DFT results

- RuTiSr<sub>2</sub>O<sub>6</sub> (space group #123): DFT-PBE (remark: doubtful: the k-mesh, or the interpolation on it, may be too coarse) net spin moment 0.0 μ_B/atom
- SrCo2As2 (space group I4/mmm): DFT (LDA) net spin moment 0.2 μ_B/atom